First-principles data

formula & case & theory & remark & I$_{IR}$ per cell (E ⊥ surface) [km/mol] \\
\hline
amorphous InGaZnO4 with 6.9 OH per nm² & band of the O-H stretch of hydrogen-bonded OH bonded to Ga (one mode per cell) at the reacting site before the step O-ZrCl3* + H2O → O-ZrCl2(OH)* + HCl (earlier: ZrCl4 binds at O-H and loses Cl as HCl), 1.2 nm² cell & r2SCAN+rVV10 & not checked against measurements; one small patch, and a learned potential made the glass; other bonds also changed, which the equation doesn't show & 1.1 \\
pristine Al(111) & band of the symmetric C-H stretch of CH3 bonded to Si (3 modes per cell) at the reacting site after the step SiMe3(NMe2) → SiMe3* + NMe2*, cell area 1.1 nm² & DFT-PBEsol & not checked against measurements; the product may have lower forms & 7.9 \\